First-principles data

nickel monosilicide [Pnma], randomly placed Ru atoms on Ni sites, 6.2 defects per 100 lattice sites, i.e. 12% of the Ni sublattice, static lattice, directionally averaged / r²SCAN + Kubo-Greenwood on PBEsol geometries (remark: a cell changed shape, which a film might not allow) / residual resistivity: 87.6 μΩ cm / residual resistivity per defect concentration: 14 μΩ cm per % of sites
the aqueous cleavage of the Si-C bond of Si(OH)3-CH3 (a cluster model of a low-k organosilicate) by HF2⁻, no further explicit waters, etchant at 1 mol/L, associative path / ωB97M-V/SMD//B3LYP-D4 (remark: this method missed its lab check; the change with temperature is unreliable; B3LYP-D4 and ωB97M-V disagree, so the saddle may be misplaced; with so few waters the barrier may be far off) / Gibbs energy barrier at 80 °C (largest rise from the reactants or any minimum reached first): 143.8 kJ/mol / log10 of the Eyring rate per bond in s⁻¹ (80 °C, 1 mol/L of etchant): -8.4
amorphous In-Ga-Zn oxide (In:Ga:Zn = 1:4:1), O atom (bonded to 1 In and 2 Ga at 1.97 to 2.07 Å), defect-free, quenched sample 5 / r²SCAN (remark: such values missed their lab check; a learned potential made the glass) / quadrupole coupling C_Q of ¹⁷O: 3.23 MHz / field-gradient asymmetry η: 0.54
Ti-doped Ge (Fd-3m, 6.8×10²⁰ cm⁻³, 1.56 at.% substitutional Ti), periodic dopants in charge state q = 0, undoped lattice parameters from r2SCAN, w/o SOC, CB edge taken as Ec(L) / HSE06 on r²SCAN geometries (remark: not checked against measurements; the band edge that is followed isn't the host's outermost in this method) / calculated band gap of the undoped host: 0.734 eV